First-principles data

Formula  Space group  Case  Method  Remark  Result
Pb3MgO4  I4mm, tetragonal  2D sheet, 1 layer thick  rev-vdW-DF2  doubtful  VBM depth below vacuum 4.65 eV
GeSi3  P2/m, monoclinic  -  revPBE  -  theoretical minimum direct band gap 0.514 eV
cadmium germanium diphosphide chalcopyrite  -  (110) surface, 4.0 Å thick film  PBEsol  -  VBM depth below vacuum 5.66 eV
NiAs-type PtBi  P63/mmc  neutral Pt vacancy, 48-atom cell  PBE  doubtful  N(E) within ~0.4 eV of EF 0.565 states/eV per atom
CdHgTe2  Pmn21  (100) surface, 9.2 Å film  PBEsol+D3  -  EA 3.65 eV
InAlMg2  P2/m, monoclinic  Zn_Al, 1/8 substitution  PBEsol  -  lattice parameter along the a axis 5.138 Å; length of lattice vector b 3.202 Å; unit-cell edge length c 5.479 Å; average distance from the dopant site to its 12 nearest neighbors 3.094 Å; relative change in mean atomic volume -0.345 %
rock salt scandium monoarsenide  Fm-3m, cubic  -  PBE  -  N(E) within ~0.4 eV of EF 0.144 states/eV per atom
Hf2CN  C2/m  (010) surface, 6.5 Å film  r2SCAN  doubtful: it includes the strain energy of another functional's geometry  surface energy per unit area 3.43 J/m2